Q: What does the study of a defect (r2SCAN, along one configuration coordinate) give for Ge on N's site in beta-Si3N4 [P63/m]?
A: The FWHM of the defect emission band at room temperature is 0.62 eV and the HR factor of the defect is 8.7.

Task: estimate the GGA-PBEsol result for the La2C(0001) surface [#166].
Answer: work function 3.25 eV

Q: What does r2SCAN+rVV10 give for LaNdSe3 [Pnma]?
A: The E_form is -2.30 eV per atom.

Task: estimate the HSE result for Na2ZnSe2 [#72].
Answer: mean atomic volume 24.0 Å³ per atom

Q: What does the study of doping limits (r2SCAN, against HSE06's band edges) give for LiGaSi2O6 clinopyroxene [#15]?
A: The E_CBM − E_pin for n-type doping is 1.58 eV and the Fermi-level limit for hole doping, measured upward from the top of the valence band is 1.64 eV.

Q: What does r2SCAN+rVV10 give for ZrS [#194]?
A: The bulk modulus K is 150 GPa.

Task: estimate the r2SCAN+rVV10 result for the (100) surface of ZnInAlS4 [I-4].
Answer: E_vac − E_VBM 6.59 eV

Task: estimate the r²SCAN result for FeNi4Zn3 [#123].
Answer: modulus of rigidity 61 GPa and modulus of elasticity 163 GPa

Task: estimate the r2SCAN+D4 result for the TaMoS4(001) surface [#6].
Answer: γ_surf 0.17 J/m2

Q: What does TASK give for GaAlSb2 [P-4m2]?
A: The calculated difference between the minimum direct gap and the fundamental gap with the TASK functional is 0.20 eV.

Task: estimate the HSEsol result for LiTl7Sn8P8S32 [P1].
Answer: calculated band gap in the presence of spin-orbit coupling 2.13 eV, crystal density 4.44 g/cm^3 and ΔE vs. competing phases 11 meV/atom

Q: What does r2SCAN+rVV10 give for K4SiO4 [#14]?
A: The modulus of rigidity is 11 GPa and the modulus of elasticity is 30 GPa.

Q: What does r²SCAN give for YZrZn17 [R3m]?
A: The average energy of a set of vacancies is 0.62 eV.

Q: What does GGA-PBEsol give for TbTiSi [#129] (remark: 4f moments left out)?
A: The net magnetization is 0.00 Bohr magnetons per atom.

Task: estimate the r²SCAN result for the (0001) surface of SrHf3N4 [P63/mmc] (another cut).
Answer: γ_surf 1.84 J/m2

Task: estimate the r²SCAN result for Cu6Zn3Si [#11].
Answer: modulus of rigidity 41 GPa and modulus of elasticity 111 GPa